## extra Rh atom in organosilicate glass (SiCOH), CH2 bridge fraction 25%, average of the lowest-energy sites of the cells
r²SCAN results
remark: not checked against measurements; the glass is a bond-switching model
trap level Et − Ev (+/0): 1.99 eV
trap level Et − Ev (0/−): 3.40 eV